Computed values

HSE06-D3(BJ)//r2SCAN+rVV10 gives the reaction Hf(acnac)3* + Cl* → Hf vacancy + HfCl(acnac)3(g) (acnac = 4-iminopent-2-en-2-olate) at a top Hf atom (originally bonded to 4 O and 3 Cl) on chlorine-terminated m-HfO2(-111) with a Cl surface density of 9.2 nm⁻² (1.31 nm² slab cell) (remark: not checked against measurements; includes the strain of a crowded layer; may include a rearrangement of the surface) an energy change on desorption of the etch product of 2.66 eV.
rev-vdW-DF2 gives the band of the rock of CH3 bonded to N (mixed with the antisymmetric N-C stretch of CH3 bonded to N; bend of OH bonded to Si; the 3rd highest in wavenumber of 3 such; one mode per cell) at the reacting site before the step O-Mo(NMe2)3* → O-MoH(NMe2)2* + MeN=CH2 (earlier: Mo(NMe2)4 binds at O-H and loses NMe2 as HNMe2) on α-cristobalite SiO2(101) surface with 4.9 single silanol groups per nm² (1.6 nm² per periodic cell) (remark: such values missed their lab check in r2SCAN+rVV10) a harmonic normal-mode frequency of 994 cm^-1.